{"compound": "amorphous HfO₂ with 6.7 OH groups/nm²", "system": "surface Hf atom (bonded to 6 O, and to N of the adsorbate; 3.0 Å below the adsorbate-free surface's top heavy atom) beside the adsorbed product of the step O-Hf(NMe2)3* + H2O → O-Hf(NMe2)2(OH)* + HNMe2 (earlier: Hf(NMe2)4 binds at O-H and loses NMe2 as HNMe2), coverage 0.84 per nm²", "method": "HSE06 ΔSCF on r2SCAN+rVV10 geometries", "remark": "its lab check passed, but had no case like this; one small patch, and a learned potential made the glass; the product may have lower forms; less sure for a transition metal in a compound", "Hf 4f7/2 core-level shift with respect to the substrate line [eV]": 0.50}
{"compound": "O-terminated TiN(111) (1 ML of O on the sites of the next N layer, with H on one third of the O atoms)", "system": "Hf atom (in C8H27HfN4; bonded to 4 N, and to O of the surface) of reacted Hf(NMe2)4 (turned into C8H27HfN4 (with H3 from the slab, on O)), coverage 0.62 per nm²", "method": "RPBE ΔSCF on r2SCAN+rVV10 geometries", "remark": "not checked against measurements; an idealized termination; other products may be lower; less sure for a transition metal in a compound", "ΔBE(Hf 4f7/2) + Φ(adsorbate-free surface), relative to Hf coordinated to 4 N in gaseous Hf(NMe2)4 [eV]": 0.20}